CaO6V2 in C2/m, No. 12, Ir_V, 1-in-6 replacement
functional: DFT-r2SCAN
lattice parameter a: 10.16 angstrom
lattice parameter b: 3.719 angstrom
length of lattice vector c: 7.068 angstrom
average of the 5 shortest interatomic distances from the doping site: 1.894 angstrom
volume change per atom: 1.662 %

As3Ba5 in P63/mcm, No. 193
functional: DFT-r2SCAN
lattice parameter a: 9.507 angstrom
length of lattice vector c: 7.751 angstrom
calculated density: 4.988 g cm⁻³
average nearest-neighbor distance ⟨dNN⟩: 3.339 angstrom
avg. distance from As to its 7 NNs: 3.418 angstrom

S4Se2Sn2Zr in C2/m, No. 12, As_Se, 1-in-12 replacement
functional: r2SCAN+D3(BJ)
lattice parameter a: 13.48 angstrom
lattice parameter b: 3.710 angstrom
length of lattice vector c: 8.915 angstrom
volume change per atom: -0.386 %

AgAl2Cu in P3m1, No. 156, Ga_Al (next to 3 Ag and 9 Al), 1-in-18 replacement
functional: DFT-r2SCAN
lattice parameter a: 2.852 angstrom
length of lattice vector c: 8.579 angstrom
average of the 12 shortest interatomic distances from the doping site: 2.826 angstrom
volume change per atom: 0.109 %

Ga2La5Ru3 in I213, No. 199, Pb_Ga, 1-in-8 replacement
functional: DFT-r2SCAN
lattice parameter a: 9.944 angstrom
average of the 3 shortest interatomic distances from the doping site: 2.861 angstrom
volume change per atom: 1.294 %

AuPd2Si4 in R-3m, No. 166
functional: DFT-r2SCAN
lattice parameter a: 3.881 angstrom
length of lattice vector c: 26.33 angstrom
calculated density: 7.574 g cm⁻³
average nearest-neighbor distance ⟨dNN⟩: 2.500 angstrom
minimum distance between any two atoms: 2.423 angstrom

C2GaZr4 in Cmcm, No. 63
functional: DFT-r2SCAN
lattice parameter a: 3.421 angstrom
lattice parameter b: 11.36 angstrom
length of lattice vector c: 11.89 angstrom

CoPt4Ni3Si8 in Pm, Zn substituting for Pt (site 1 of 4), 1 in 8
functional: DFT-r2SCAN
lattice parameter a: 5.346 angstrom
lattice parameter b: 3.471 angstrom
length of lattice vector c: 11.57 angstrom
average of the 10 shortest interatomic distances from the doping site: 2.608 angstrom
volume change per atom: -0.061 %

C2GaV3 in P63/mmc, No. 194, Ge_Ga, 1-in-8 replacement
functional: DFT-r2SCAN
lattice parameter a: 2.920 angstrom
length of lattice vector c: 17.56 angstrom
average of the 12 shortest interatomic distances from the doping site: 2.795 angstrom
volume change per atom: -0.174 %

AsIn3NSb in Imm2, No. 44, Cd_In (site 1 of 3), 1-in-15 replacement
functional: DFT-r2SCAN
lattice parameter a: 3.949 angstrom
lattice parameter b: 4.209 angstrom
length of lattice vector c: 18.17 angstrom
average of the 2 shortest interatomic distances from the doping site: 2.299 angstrom
volume change per atom: -0.690 %

InPt6Sc in P4/mmm, No. 123, Cd_In, 1-in-4 replacement
functional: DFT-r2SCAN
lattice parameter a: 4.001 angstrom
length of lattice vector c: 7.996 angstrom
average of the 12 shortest interatomic distances from the doping site: 2.848 angstrom
volume change per atom: -0.079 %

CrB-type SiZr, Mn_Zr, 1-in-12 replacement
functional: DFT-r2SCAN
lattice parameter a: 3.768 angstrom
lattice parameter b: 9.894 angstrom
length of lattice vector c: 3.742 angstrom
average of the 7 shortest interatomic distances from the doping site: 2.753 angstrom
volume change per atom: -1.008 %

N11PSr8Ta4 in C2, No. 5
functional: DFT-HSE06
lattice parameter a: 6.248 angstrom
lattice parameter b: 11.25 angstrom
length of lattice vector c: 12.87 angstrom

Y2Pt4InAl, (10-10) film, about 8 Å thick
functional: DFT-PBEsol
lattice parameter a: 4.418 angstrom
lattice parameter b: 9.006 angstrom
average nearest-neighbor distance ⟨dNN⟩: 2.645 angstrom
out-of-plane distance between the outermost atoms: 6.217 angstrom

Fe3VZr2 in R-3m, No. 166, Na_Zr, 1-in-8 replacement
functional: DFT-r2SCAN
remark: doubtful
lattice parameter a: 5.104 angstrom
length of lattice vector c: 12.26 angstrom
average of the 16 shortest interatomic distances from the doping site: 3.009 angstrom
volume change per atom: 0.039 %

As3Ga8P3Sb2 in Amm2, No. 38, Sn_Ga (next to 4 As), 1-in-16 replacement
functional: DFT-r2SCAN
lattice parameter a: 4.074 angstrom
lattice parameter b: 8.145 angstrom
length of lattice vector c: 22.91 angstrom
average of the 4 shortest interatomic distances from the doping site: 2.660 angstrom
volume change per atom: 2.582 %